Task: estimate the DFT (r2SCAN) result for Ti2Pb3O7 (I4/mmm, #139).
Answer: electric field gradient Vzz at Ti -0.49 ×10²¹ V/m², electric field gradient asymmetry η at the titanium nucleus 0.00, Ti NQCC (absolute value) 2.91 MHz and highest zero-field quadrupole resonance frequency of the Ti nuclei 0.624 MHz

Task: estimate the r2SCAN+rVV10 result for C6H13NO4 (P2/c, #13).
Answer: bulk modulus B 15 GPa

Task: estimate the DFT (r2SCAN) result for BiAu2Er5 (I4/mcm, #140).
Answer: reflectance (λ = 450 nm) 40 %, reflectance (λ = 550 nm) 46 %, reflectance (λ = 633 nm) 52 % and reflectance (λ = 650 nm) 53 %

Q: What does hybrid DFT (HSE06) give for SrOsF6 (P-1)?
A: The computed band gap is 2.42 eV.